Computed values

| compound | symmetry | system | method | result |
|---|---|---|---|---|
| OsSe2 | C2/m | 189Os Mössbauer spectrum | r2SCAN+rVV10 | Os quadrupole coupling constant 13.04 mm/s; EFG Vzz (Os) 18.3 ×10²¹ V/m²; η of the EFG at Os 0.05 |
| shcherbinaite (V2O5) | - | Ti_{V} | r2SCAN+rVV10 with HSE06 band edges | classical barrier for nonradiative electron capture in the 0 charge state 0.15 eV |